First-principles data

the gas-phase reaction BH2(NEt2) → BH2(NHEt) + C2H4
functional: transition-state theory on ωB97M-V//PBE0-D3(BJ)
remark: not checked against measurements
log10 k_uni (s⁻¹) in the high-pressure limit at 200 °C: -26.0
log10 k_uni (s⁻¹) in the high-pressure limit at 300 °C: -19.0
log10 k_uni (s⁻¹) in the high-pressure limit at 400 °C: -14.0

CH2C(O)CHC(CH2)O on Rh(111) with 6.0 preadsorbed CO per nm², surface cell area 1.01 nm²
functional: RPBE//rev-vdW-DF2
remark: the same calculation in rev-vdW-DF2 missed its lab check on clean surfaces
formation energy (gas-phase references: CH4, H2O, H2): 8.15 eV
change in adsorbate binding energy from the clean surface (positive = weakened, negative = strengthened): 1.02 eV

Ti(HI)NI3(ads) → TiNI3(ads) + HI(ads) on mixed-terminated (N/Ti) TiN(100)
functional: harmonic transition-state theory on RPBE//rev-vdW-DF2
remark: no saddle was found on the path
log10 of the forward rate constant in s⁻¹ at 200 °C: 13.0
log10 of the forward rate constant in s⁻¹ at 300 °C: 13.1
log10 of the forward rate constant in s⁻¹ at 400 °C: 13.1
log10(k_rev/s⁻¹) at 300 °C, per site at unit coverages: 13.0

rutile tin dioxide, Na interstitial, μi = μi(pure element) for every species
functional: r2SCAN with HSE06 band edges
remark: a lower state may be missing; not checked against measurements
formation energy (EF = Eg/2): -0.82 eV
ground-state defect charge for EF − EV = Eg/2: 1 e

Nb2LaRb2O7 (Cmcm, no. 63), r2SCAN-relaxed structure, c < b < a
functional: r2SCAN with spin–orbit coupling + Boltzmann transport with a constant mean free path
remark: not checked against measurements
transverse Lorentz-force magnetoresistance Δρ/ρ (mean over three axes, B × MFP = 100 T nm): 0.51 %
transverse Lorentz-force magnetoresistance Δρ/ρ (mean over three axes, B × MFP = 1000 T nm): 29 %
orbital Δρ/ρ (B ∥ I, three-axis average, Bℓ = 100 T nm): 0.32 %
orbital Δρ/ρ (B ∥ I, three-axis average, Bℓ = 1000 T nm): 14 %

hcp Ru (10-11)[1-210] symmetrical tilt grain boundary containing Cu, replacing Ru, 1.52 solute atoms per nm²
functional: PBEsol + Landauer transport
remark: the same calculation in r2SCAN missed its lab check on pure metals' clean boundaries; may not be converged
additional specific resistance due to the solute: 0.137 fΩ m²
area-specific resistance: 0.421 fΩ m²
average reflection probability R: 40.5 %
Landauer conductance per unit cross-sectional area: 0.9623 ×10¹⁵ S/m²

amorphous In-Ga-Zn-O (In:Ga:Zn = 4:1:1), O atom (bonded to 3 In and 1 Ga; 3.98 Å from the defect) at interstitial H (charge +1; as a hydroxyl; nearest metals In at 2.7 Å, In at 2.8 Å, In at 2.9 Å, In at 3.0 Å and In at 3.1 Å)
functional: LAK on r2SCAN geometries
remark: such values missed their lab check; a learned potential made the glass; includes a lasting rearrangement of the glass
¹⁷O C_Q: -1.57 MHz

native oxide of Co metal (wurtzite CoO(0001) model, 5.7 bridging OH groups per nm²), reaction O-H* + Ru(tmm)(CO)3 → O-Ru(CO)3(tmm·H)* (Ru(tmm)(CO)3 = tricarbonyl(trimethylenemethane)ruthenium) at a full inhibitor layer of acetic acid (bound by AcOH + OH* → C2H3O2* + H2O; 5.7 per nm²), less one molecule per cell,, 1.40 nm² supercell, gas pressure 10 Pa
functional: transition-state theory on rev-vdW-DF2//r2SCAN+rVV10
remark: not checked against measurements; a higher saddle may lie on the way; an unconfirmed saddle; other bonds change too; this method nearly closes the oxide's gap; with estimated vibrations
decadic logarithm of the reverse reaction rate constant, k in s⁻¹, at 250 °C: -4.0

gas-phase reaction Ti(iPr)(OMe)3 → Ti(OMe)3 + iPr
functional: PBE0-D3(BJ)
DH_298 (bond dissociation enthalpy): 197.8 kJ/mol
reaction entropy at 298 K and 1 bar: 219 J/(mol K)

vapor-phase oxidative addition (OA) step Ni(PF3)3 + HI → NiHI(PF3)3
functional: transition-state theory with Eckart tunneling on r2SCAN-D4//ωB97X-D3(BJ)
remark: the same calculation in ωB97M-V missed its lab check on rates; in ωB97M-V at 300 °C it's limited by collisions, so only an upper bound; overstated, as the saddle lies below the reactants; may be far slower at low pressure
log₁₀ of the second-order rate constant (cm³ molecule⁻¹ s⁻¹) in the infinite-pressure limit at 100 °C: -9.6
log₁₀ of the second-order rate constant (cm³ molecule⁻¹ s⁻¹) in the infinite-pressure limit at 200 °C: -9.6
log₁₀ of the second-order rate constant (cm³ molecule⁻¹ s⁻¹) in the infinite-pressure limit at 300 °C: -9.5
log₁₀ of the second-order rate constant (cm³ molecule⁻¹ s⁻¹) in the infinite-pressure limit at 400 °C: -9.5

α-cristobalite SiO2(101) with a surface F concentration of 4.9 × 10¹⁴ atoms/cm², etch step (*O)SiF3 + HCl(g) → *OH + SiClF3(g) (HCl breaking the last Si-O back bond; once the site has reacted with 2 HF), 1.63 nm² surface cell
functional: HSE06-D3(BJ)//r2SCAN+rVV10 with a CCSD(T) cluster correction
remark: r2SCAN+rVV10 missed its lab check on barriers
ΔE‡ relative to the adsorbed reactants: 1.57 eV
transition-state energy minus the sum of the isolated reactant energies: 1.34 eV
reverse activation energy relative to the adsorbed products: 1.18 eV
max(E_later − E_earlier) over all pairs of states on the reaction pathway, desorption included: 1.57 eV

entrance-channel complex of the gas-phase CuCl + N2H4 → Cu(NH2NH) + HCl protolysis, S = 0
functional: PBE0-D3(BJ)//ωB97X-D3(BJ)
remark: not checked against measurements
H − H(separated reactants) at 298 K: -161.0 kJ/mol

5-layer stack of WSe2 in AbA CaC BcB CaC AcA stacking, anion positions in capital letters, lowest atomic plane first
functional: DFT-LDA
remark: not checked against measurements
computed band-gap energy: 0.97 eV

third transition state in the aqueous cleavage of the B-O bond of B(OH)F-OSi(OH)3 (a cluster model of borosilicate glass) by HF, 3 further explicit waters, etchant at 1 mol/L, associative path; at this point: B-O breaks
functional: ωB97M-V/SMD//B3LYP-D4
Wiberg bond order (WBO) of the boron–oxygen bond to the leaving group: 0.18
IAO atomic charge at the B centre: 1.09 e
IAO-derived partial atomic charge on the O being displaced: -0.88 e

gas-phase reaction SnH3F → SnH2F + H
functional: a collision-limit estimate on ωB97M-V//PBE0-D3(BJ)
remark: not checked against measurements
log10 k∞ (s⁻¹), upper bound, 200 °C: -17.4
log10 k∞ (s⁻¹), upper bound, 300 °C: -11.4
log10 k∞ (s⁻¹), upper bound, 400 °C: -7.2

amorphous Al2O3 with 7.2 OH per nm², reaction [C4H11O3Si]* + Mo(CO)6 → [C4H11O3Si]Mo(CO)5* + CO at a full inhibitor layer of butyltrihydroxysilane (bound by Si(nBu)(OH)3 + OH* → SiC4H11O3* + H2O; 3.6 per nm²), less one molecule per cell,, 1.11 nm² cell
functional: optB88-vdW//r2SCAN+rVV10
remark: not checked against measurements; one patch of a glass that a learned potential made; the reference layer relaxed to a lower form; the slab has a lower form
transition-state level, with the zero of energy at the separated reactants: 0.44 eV
transition-state energy relative to the adsorbed state: 1.37 eV
reaction energy from the separated reactants to the adsorbed products: -0.11 eV
reaction energy to the fully separated products, referenced to the separated reactants: 0.14 eV

an extra Ru atom in amorphous Zr2Al2O7, charge +2, mean over cells
functional: r2SCAN+rVV10 on r2SCAN geometries
remark: not checked against measurements; a learned potential made the glass; a lower path may be missing
ΔE‡ for 10 Å migration from the lowest-energy site: 3.57 eV

aqueous conversion of [Hf(C2H4NO2)2(OH)2(H2O)] (pentagonal bipyramidal, singlet, ligand bound by 2 amine N and 2 carboxyl O) to [Hf(C2H4NO2)(C2H5NO2)(OH)3(H2O)] (capped octahedral, singlet, ligand bound by 1 amine N and 2 carboxyl O, protonated at amine N), balanced by liquid water; ligand, in any protonation state: glycinate
functional: PBE0-D3(BJ)/SMD//B3LYP-D4 with no outer waters
remark: not checked against measurements
standard Gibbs energy change at 25 °C: 20.3 kJ/mol

C at the coincidence interface of Mo(110) with Ta-terminated WC-type TaN(0001), one solute atom per 1.05 nm², matched at 15:14 surface cells, rotated by 0.4°, TaN strained by 1.4% and -0.7%
functional: DFT (PBEsol)
remark: not checked against measurements; an idealized interface, with no sites tried inside the TaN
E_seg at the most stable segregation site, relative to an interstitial site in bulk Mo (negative if bound): -2.12 eV

pristine (010) facet of Pnma NiSi (smallest lattice constant b), surface Ni atom (bonded to 4 Si, and to N and Co of the adsorbate; level with the adsorbate-free surface's top heavy atom) beside intact adsorbed Co(CO)3(NO), surface coverage 0.89 nm⁻²
functional: r2SCAN ΔSCF on r2SCAN+rVV10 geometries
remark: its lab check passed, but had no case like this; the thin slab distorts; the surface is metastable, as it has a lower form; partly dissociated, with a bond stretched by over 18%; a bond of the surface opens
Ni 2p3/2 chemical shift referenced to the substrate's own Ni 2p3/2 line: -0.63 eV
initial-state contribution to the Ni 2p3/2 core-level shift relative to the substrate peak: -0.53 eV
Ni 2p3/2 final-state shift vs. the substrate line: -0.10 eV

freestanding (011)-oriented HfO2 thin film 5 cation layers thick, cut from the ferroelectric orthorhombic Pca2_1 phase, polar axis along c, clean surfaces
functional: HSE06 on r2SCAN+rVV10 geometries
remark: not checked against measurements; the k-mesh can miss a band edge
electron affinity (EA) based on the bulk conduction band edge, on the face with positive polarisation charge: 0.09 eV
bulk-referenced electron affinity (negative polarization face): 1.74 eV

InAl7N8 (Cm), Cd on In's site, an ordered alloy
functional: r2SCAN meta-GGA
shortest Cd–N bond length, q = 0: 2.12 Å
displacement of Cd from the lattice site in charge state 0: 0.04 Å
shortest Cd–N bond length, q = -1: 2.16 Å
displacement of Cd from the lattice site in charge state -1: 0.03 Å

gaseous MnCp2, name: bis(cyclopentadienyl)manganese
functional: PBE0-D3(BJ)//ωB97X-D3(BJ)
remark: a ground state's spin is unsure
electronic energy of the sextet relative to the doublet: -0.29 eV

wurtzite AlN containing 33.3 at.% scandium relative to total cations, 0 GPa, Al32Sc16N48 quasirandom supercell, single configuration, one polar domain
functional: DFT-LDA
elastic constant C11: 311 GPa
elastic constant C12: 160 GPa
elastic constant C13: 142 GPa
elastic constant C33: 187 GPa
elastic constant C44: 102 GPa

gas-phase reaction Pb(OtBu)4 → Pb(OtBu)3 + OtBu
functional: a collision-limit estimate on PBE0-D3(BJ)
remark: not checked against measurements
log10 k∞ (s⁻¹), upper bound, 200 °C: 1.0
log10 k∞ (s⁻¹), upper bound, 300 °C: 4.5
log10 k∞ (s⁻¹), upper bound, 400 °C: 7.0

gas-phase reaction CH2CHOH → C2H2 + H2O
functional: optB88-vdW//PBE0-D3(BJ)
remark: not checked against measurements
reaction enthalpy at 298 K: 132.6 kJ/mol

isolated neutral Cl–Pd atom pair, lowest state found, referenced to the free atoms
functional: scalar-relativistic ωB97M-V
remark: not checked against measurements
interatomic potential energy U(r) at r = 0.25 Å: 8338.7 eV
interatomic potential energy U(r) at r = 0.3 Å: 5543.8 eV
interatomic potential energy U(r) at r = 0.35 Å: 3837.6 eV
interatomic potential energy U(r) at r = 0.4 Å: 2672.8 eV
interatomic potential energy U(r) at r = 0.45 Å: 1916.3 eV
interatomic potential energy U(r) at r = 0.5 Å: 1412.0 eV

freestanding (100)-oriented antipolar Pbca Hf0.5Zr0.5O2 thin film with a thickness of 6 cation layers, Miller indices referred to a 10.0 × 5.2 × 5.1 Å cell, alternating Hf and Zr planes, 1 H2O adsorbed per 27 Å² cell on each surface
functional: r2SCAN+rVV10
remark: not checked against measurements
⟨M–OH⟩ bond length for surface OH shared by 2 metal centers: 2.10 Å
average Bader charge on surface OH groups coordinated to 2 metal atoms: -0.66 e

the gas-phase ion-pair formation e⁻ + OsH3 → OsH2⁺ + H⁻ + e⁻
functional: r2SCAN-D4//ωB97X-D3(BJ)
remark: not checked against measurements
thermochemical onset at 0 K: 10.84 eV

bare GaN(10-10), etch step *NH + HBr(g) → Br (on 1 Ga) + *NH-H (HBr splitting its H-Br bond; once the site has reacted with 1 HBr), 0.99 nm² cell
functional: r2SCAN+rVV10
d(N–H) of the new bond in the product: 1.03 Å

atomic O adsorbed on fluorinated rutile GeO2(110), with 5.6 terminal F and 5.6 bridging F per nm², coverage of 0.93 nm⁻²
functional: r2SCAN+rVV10
d_min(O_ads-Ge_surf): 1.77 Å
shortest bond from adsorbed O to substrate O: 1.44 Å

InGaZnO4 quenched into the amorphous state at 3 K ps⁻¹, O atom (bonded to 1 Ga and 3 Zn; 3.46 Å from the defect) at an O vacancy holding one H (charge +1; as H on metal; the missing O was bonded to 2 In and 1 Zn; nearest metals Zn at 2.1 Å, In at 2.1 Å, In at 2.1 Å, Ga at 3.0 Å and Zn at 3.5 Å)
functional: r2SCAN meta-GGA
remark: not checked against measurements; a learned potential made the glass; without the cell's charged background, about 0.2 eV higher per unit of positive charge; with the core hole its sign may differ
initial-state O 1s core-level binding energy shift relative to the O average in the defect-free film: 0.65 eV
O 1s BE shift (initial state only, same atom, defective minus pristine): -0.06 eV